First-principles data

- tetragonal YGa₅Al [P4/mmm, no. 123], neutral native Ga interstitial, 28-atom supercell, elemental reference states: r2SCAN+SOC formation energy 0.07 eV
- trigonal Ti₆PdSb₂ [P31m, no. 157]: PBEsol density of states within about 0.4 eV of the Fermi level 0.907 states/eV per atom
- (010)-oriented orthorhombic TiW₃ surface [Immm, no. 71], 6.6 Å thin film: PBEsol+DMFT largest lasting moment of a d shell in the paramagnet 0.244 μB, largest instantaneous moment of a d shell 1.616 μB, mass enhancement of the quasiparticles 1.074
- (110)-oriented tetragonal NiTaO₄ surface [I4₁md, no. 109], 7.0 Å thin film: HSE06 mean distance to the nearest neighbour 1.875 Å, distance between the film's outermost nuclei 6.659 Å, shortest distance between two atoms 1.851 Å
- monoclinic CrAuSe₄ [P2/m, no. 10]: mBEEF largest spin moment on one atom 3.130 μB
- tetragonal Ti₂Nb₃N₅ [I4/mmm, no. 139]: HSE06 calculated band gap 0.00 eV
- rhombohedral Mg₄RhPd₂Au [R-3m, no. 166]: r2SCAN lattice constant a 4.469 Å, lattice constant c 21.92 Å, density 8.014 g/cm³, mean distance to the nearest neighbour 2.689 Å, shortest distance between two atoms 2.670 Å
- (11-20)-oriented trigonal Ta₃W₂Mo surface [P3m1, no. 156], 9.1 Å thin film: r2SCAN+SOC (remark: doubtful) density of states within about 0.2 eV of the Fermi level 0.768 states/eV per atom
- (001)-oriented orthorhombic TaNiB surface [Cmcm, no. 63], 9.1 Å thin film: CHGNet 0.3.0 (machine-learned potential) surface energy 2.10 J/m²
- La4BiAs2Se [P2/m], neutral As-on-Se antisite, 32-atom cell, from the pure elements: PBEsol formation energy 1.13 eV
- tetragonal Zr₂HfSiO₈ [I-4, no. 82]: r2SCAN (remark: doubtful: two programs disagree under PBEsol) electron effective mass 3.15 electron masses
- monoclinic Cu₂HgSiSTe₃ [Cm, no. 8], substitutional Bi on the Hg site, sublattice concentration 1/4: BEEF-vdW (remark: doubtful) substitution energy 0.42 eV
- tetragonal Ca₅Zn₄Ga [P4/mmm, no. 123]: PET-OMat-S (machine-learned potential) elastic constant C44 28.47 GPa, Poisson's ratio (Hill average) 0.215, longitudinal speed of sound in a polycrystal 4.196 km/s, transverse speed of sound in a polycrystal 2.527 km/s, elastic Debye temperature 284.5 K
- Zr5Ge3O [P63/mcm], neutral Zr vacancy (8-fold site), 36-atom cell: HSE06 density of states within about 0.4 eV of the Fermi level 0.386 states/eV per atom
- (100)-oriented tetragonal DyCo₂Si₂ surface [I4/mmm, no. 139], 3.8 Å thin film: r2SCAN (remark: doubtful: the cell isn't fully relaxed) density of states within about 0.2 eV of the Fermi level 1.161 states/eV per atom, spin polarisation near the Fermi level -47.39 %, largest spin moment on one atom 4.624 μB
- C49 TiSi₂: OFR2 density of states within about 0.4 eV of the Fermi level 0.283 states/eV per atom
- (100)-oriented monoclinic Sr₂Pt₂In surface [C2/c, no. 15], 5.0 Å thin film: r2SCAN+D3(BJ)-ATM work function 2.61 eV
- trigonal Ru₂Co [P-3m1, no. 164]: MACE-MPA-0 (machine-learned potential) volume 13.1 Å³ per atom
- orthorhombic Pb₄SSe₂Te [Cmmm, no. 65], neutral antisite Pb on the Te sublattice, 32-atom supercell: r2SCAN mean outward shift of the defect site's first shell of neighbours -0.001 Å, largest shift of a host atom 0.048 Å
- Pd2Ni [C2/m]: HSE06 density of states within about 0.2 eV of the Fermi level 0.349 states/eV per atom, spin polarisation near the Fermi level -42.37 %, largest spin moment on one atom 1.408 μB
- tetragonal TaCo₄Al₃ [I4/mmm, no. 139], substitutional Zn on the Al site (site 2 of 2), sublattice concentration 1/12: r2SCAN density of states within about 0.4 eV of the Fermi level 0.407 states/eV per atom, largest spin moment on one atom 0.775 μB
- hexagonal AlTiSiN [P6₃mc, no. 186]: PBEsol formation energy -0.49 eV per atom
- monoclinic FePd₈Ni₂ [C2/m, no. 12]: N12 calculated band gap 0.00 eV
- LaCd3 [P63/mmc]: r2SCAN volume 26.0 Å³ per atom